K2NiPdF6 (P4/mbm), element: Pd by r2SCAN+U+V (U and V by linear response) -> band gap calculated with r²SCAN+U+V 4.87 eV
InS (Pnnm) by HSE06, on the structure from r2SCAN, of the electrons alone, at long wavelengths -> HSE06 refractive index 2.735, optical birefringence from the HSE06 hybrid functional 0.425
cubic Mn3OsN (Pm-3m, #221) by DFT (r2SCAN) -> density 10.27 g cm⁻³, E_coh 4.75 eV/atom, DOS at the Fermi level 0.66 per eV per atom
BaFeAs2 (Imm2) by DFT (r2SCAN) -> maximum on-site magnetic moment 2.96 μB, Js 0.00 T, energy change from FM to the most stable non-FM ordering -318.4 meV per magnetic atom
tetragonal Cs2Ca8Pb3Bi2 (I4/mmm, #139) by DFT-PBE -> ΔEf -0.61 eV/atom
trigonal Mg5PbBi2 (P-3m1, #164), compare: mixture by DFT (LDA) -> band gap calculated within the local density approximation 0.00 eV
orthorhombic TiPdSn (Pnma, #62), no spin by DFT (r2SCAN) -> atomic volume 18.1 A^3/atom
monoclinic BiCdO2I (C2/m, #12) by r2SCAN+rVV10 -> atomic volume 20.9 A^3/atom